Simulation summary

Calculations on Ni₄Zr₃Y₂ (P2₁/c) with r²SCAN yield a number of electrons in occupied 4d states per Y atom of 2.1, a band center ε_4d − E_F of occupied Y states of -2.05 eV, a number of electrons in occupied 4d states per Zr atom of 3.2, a band center ε_4d − E_F of occupied Zr states of -2.06 eV, a number of electrons in occupied 3d states per Ni atom of 8.8 and a band center ε_3d − E_F of occupied Ni states of -2.24 eV.
With r²SCAN, we obtain for Fe₈TaSc₃ (P3m1) a number of electrons in occupied 3d states per Sc atom of 2.0, a band center ε_3d − E_F of occupied Sc states of -1.69 eV, a number of electrons in occupied 5d states per Ta atom of 4.0, a band center ε_5d − E_F of occupied Ta states of -2.32 eV, a number of electrons in occupied 3d states per Fe atom of 6.8 and a band center ε_3d − E_F of occupied Fe states of -2.29 eV.
Calculations on CmTiO₃ (Pnma) with r²SCAN+U yield a number of electrons in occupied 2p states per O atom of 4.9 and a barycentre of the filled part of the O 2p band referenced to the valence band edge E_v of -5.01 eV.
Calculations on AgNi₆Y₁₂ (Im-3) with r²SCAN yield a number of electrons in occupied 4d states per Y atom of 2.1, a band center ε_4d − E_F of occupied Y states of -1.51 eV, a number of electrons in occupied 3d states per Ni atom of 8.9, a band center ε_3d − E_F of occupied Ni states of -2.03 eV, a number of electrons in occupied 4d states per Ag atom of 9.8 and a band center ε_4d − E_F of occupied Ag states of -4.70 eV.
Calculations on NaMn(SCN)₃·3H₂O (P-3) with r²SCAN+rVV10 yield a number of electrons in occupied 3d states per Mn atom of 5.2, a barycentre of the filled part of the Mn 3d band referenced to the valence band edge E_v of -1.94 eV, a number of electrons in occupied 2p states per C atom of 2.1, a barycentre of the filled part of the C 2p band referenced to the valence band edge E_v of -4.78 eV, a number of electrons in occupied 2p states per O atom of 5.0 and a barycentre of the filled part of the O 2p band referenced to the valence band edge E_v of -5.24 eV.
Calculations on V₂Te₃ (C2/m) with r²SCAN+rVV10 yield a number of electrons in occupied 3d states per V atom of 3.9, a band center ε_3d − E_F of occupied V states of -1.40 eV, a number of electrons in occupied 5s states per Te atom of 1.8, a band center ε_5s − E_F of occupied Te states of -11.40 eV, a number of electrons in occupied 5p states per Te atom of 4.4 and a band center ε_5p − E_F of occupied Te states of -3.13 eV.
Calculations on ZrBiGe₂O₈ (I-4m2) with r²SCAN yield a number of electrons in occupied 4s states per Ge atom of 0.5, a band center ε_4s − E_F of occupied Ge states of -7.87 eV, a number of electrons in occupied 4p states per Ge atom of 0.9, a band center ε_4p − E_F of occupied Ge states of -4.94 eV, a number of electrons in occupied 2p states per O atom of 5.0 and a band center ε_2p − E_F of occupied O states of -3.41 eV.
With r²SCAN, we obtain for Mo₅WTa₄ (P4/mmm) a number of electrons in occupied 5d states per Ta atom of 3.9, a band center ε_5d − E_F of occupied Ta states of -2.14 eV, a number of electrons in occupied 5d states per W atom of 4.8, a band center ε_5d − E_F of occupied W states of -2.67 eV, a number of electrons in occupied 4d states per Mo atom of 5.3 and a band center ε_4d − E_F of occupied Mo states of -2.17 eV.
Calculations on InAgBaP₂ (C2/m) with r²SCAN+rVV10 yield a number of electrons in occupied 5p states per In atom of 1.9, a number of electrons in occupied 3p states per P atom of 4.3 and a barycentre of the filled part of the P 3p band referenced to the valence band edge E_v of -2.75 eV.
Calculations on Ti₂K₅S₆ (C2/c) with r²SCAN+rVV10 yield a number of electrons in occupied 3p states per K atom of 6.0, a barycentre of the filled part of the K 3p band referenced to the valence band edge E_v of -14.10 eV, a number of electrons in occupied 3d states per Ti atom of 2.7, a barycentre of the filled part of the Ti 3d band referenced to the valence band edge E_v of -2.70 eV, a number of electrons in occupied 3p states per S atom of 5.0 and a barycentre of the filled part of the S 3p band referenced to the valence band edge E_v of -2.66 eV.
With r²SCAN, we obtain for GaLi₄F₇ (F-43m) a number of electrons in occupied 4s states per Ga atom of 0.4, a barycentre of the filled part of the Ga 4s band referenced to the valence band edge E_v of -4.47 eV, a number of electrons in occupied 4p states per Ga atom of 0.6, a barycentre of the filled part of the Ga 4p band referenced to the valence band edge E_v of -2.63 eV, a number of electrons in occupied 2p states per F atom of 5.7 and a barycentre of the filled part of the F 2p band referenced to the valence band edge E_v of -1.12 eV.
With r²SCAN, we obtain for Ga₆Cu (Cmcm) a number of electrons in occupied 3d states per Cu atom of 9.7, a band center ε_3d − E_F of occupied Cu states of -3.80 eV, a number of electrons in occupied 4s states per Ga atom of 1.1, a band center ε_4s − E_F of occupied Ga states of -5.88 eV, a number of electrons in occupied 4p states per Ga atom of 2.0 and a band center ε_4p − E_F of occupied Ga states of -4.12 eV.
With r²SCAN, we obtain for GaFeMo₂N (P4/mmm) a number of electrons in occupied 4d states per Mo atom of 5.1, a band center ε_4d − E_F of occupied Mo states of -2.92 eV, a number of electrons in occupied 3d states per Fe atom of 6.7, a band center ε_3d − E_F of occupied Fe states of -2.69 eV, a number of electrons in occupied 4s states per Ga atom of 1.1 and a band center ε_4s − E_F of occupied Ga states of -7.77 eV.
Calculations on Al₆AuPdBa₂ (R-3m) with r²SCAN yield a number of electrons in occupied 5p states per Ba atom of 6.0, a band center ε_5p − E_F of occupied Ba states of -14.10 eV, a number of electrons in occupied 4d states per Pd atom of 9.4, a band center ε_4d − E_F of occupied Pd states of -4.62 eV, a number of electrons in occupied 5d states per Au atom of 9.6 and a band center ε_5d − E_F of occupied Au states of -5.49 eV.
Calculations on CuPdLa₂Ge₂ (P-6m2) with r²SCAN yield a number of electrons in occupied 5d states per La atom of 2.0, a band center ε_5d − E_F of occupied La states of -2.18 eV, a number of electrons in occupied 4f states per La atom of 0.2, a band center ε_4f − E_F of occupied La states of -1.39 eV, a number of electrons in occupied 4d states per Pd atom of 9.2 and a band center ε_4d − E_F of occupied Pd states of -3.25 eV.
Calculations on Al₁₀Fe₂La (Cmcm) with r²SCAN yield a number of electrons in occupied 5d states per La atom of 2.6, a band center ε_5d − E_F of occupied La states of -2.80 eV, a number of electrons in occupied 4f states per La atom of 0.2, a band center ε_4f − E_F of occupied La states of -1.47 eV, a number of electrons in occupied 3d states per Fe atom of 7.1 and a band center ε_3d − E_F of occupied Fe states of -1.77 eV.